Within r²SCAN, low-density amorphous InGaZnO4 (mass density 5.53 g/cm³) containing an H_i defect (charge +1, hydroxyl configuration, O coordinated to Ga at 1.88 Å and In at 2.18 Å, second-nearest O to H at 1.79 Å) (remark: a learned potential made the glass; this method's wavenumbers just missed their lab check) is found to have a harmonic O–H bond-stretching wavenumber of 3294 cm^-1, a length of the O–H bond of 0.988 angstrom and a q_Bader(H) of 0.63 e.